Task: estimate the r2SCAN+D3(BJ) result for α-AuO₂F₆ (at 1 GPa) (remark: without LO-TO splitting).
Answer: highest-frequency Γ mode without LO–TO splitting 1818 cm⁻¹

Q: What does r2SCAN give for tetragonal Ca₂RhNiGe₂ (calcium rhodium nickel germanide) (P4̄m2)?
A: The calculated density is 5.444 g/cm^3, the mean NN distance is 2.654 Å, the lattice parameter along the a axis is 4.169 Å, the c lattice constant is 6.791 Å and the Rh-site bond length averaged over the 4 nearest neighbours is 2.469 Å.

Q: What does PET-OMAD-S (machine-learned potential) give for cubic NbCo₂Cu intermetallic (Fm3̄m) ((001) biaxial strain, ε = -0.75%)?
A: The E_strained − E_unstrained is -0.169 meV/atom and the average of the two in-plane principal stresses (tension taken as positive) is 0.365 GPa.

Task: estimate the PBEsol result for tetragonal Mg₃Y₂La intermetallic (P4/mmm).
Answer: K0 41 GPa

Q: What does PBEsol give for Sn3Si7 (Imm2)?
A: The transverse elastic wave velocity in the polycrystal is 3.174 km s⁻¹ and the Debye temperature derived from elastic moduli is 365.6 K.

Task: estimate the MACE-MPA-0 (machine-learned potential) result for monoclinic yttrium pentaphosphide (P2₁/m) (uniaxially strained by +1.6% along [010]).
Answer: average volume per atom 20.9 Å3/atom

Q: What does SevenNet-0 (machine-learned potential) give for tetragonal Au₅InF₈ (gold indium fluoride) (I4̄) (in the unit cell of Ag₅InF₈)?
A: The lowest q = 0 optical phonon frequency ν_opt (minus sign if imaginary) is -81.66 cm⁻¹.

Task: estimate the HISS+SOC result for trigonal CsK₂I₃ (cesium potassium iodide) (P3̄m1).
Answer: computed E_gap 4.87 eV

Task: estimate the AM05 result for Ta2V3C2N3 (P3m1).
Answer: density of states N(E) averaged over approximately EF ± 0.2 eV 0.582 states/eV per atom

Q: What does PBEsol give for orthorhombic perovskite lanthanum yttrium oxide ((001) biaxial strain, ε = -1.2%)?
A: The lowest q = 0 optical phonon frequency ν_opt (minus sign if imaginary) is 51.53 cm⁻¹, the mean high-frequency relative permittivity is 4.671 and the long-wavelength refractive index n∞ averaged over polarisation directions is 2.161.

Task: estimate the r2SCAN result for cubic MnRuCoAl intermetallic (F4̄3m).
Answer: average volume per atom 12.3 Å3/atom

Q: What does PET-OMAD-S+D3(BJ) (machine-learned potential) give for monoclinic CdSbI (P2₁/m) (remark: doubtful)?
A: The average volume per atom is 35.2 Å3/atom.

Task: estimate the rSCAN result for rhombohedral ScAl₂CNO (R3̄m) (remark: doubtful: it includes the strain energy of another functional's geometry).
Answer: formation energy per atom -1.88 eV/atom

Task: estimate the SOGGA result for cubic Ba₃MgO (barium magnesium oxide) (Pm3̄m) ((001) biaxial strain, ε = +2%).
Answer: lowest q = 0 optical phonon frequency ν_opt (minus sign if imaginary) -46.90 cm⁻¹

Q: What does HSE06 give for cubic Hf₂MoPt intermetallic (Fm3̄m)?
A: The density of states N(E) averaged over approximately EF ± 0.2 eV is 0.259 states/eV per atom and the mean Fermi speed is 4.127 10⁵ m/s.

Task: estimate the HSE06 result for NaLiTiTeO6 (R3) (remark: doubtful: it includes the strain energy of another functional's geometry).
Answer: energy of mixing ΔE_mix (reference states: Na₂TiTeO₆ and Li₂TiTeO₆, both in space group R3) 1.923 meV/atom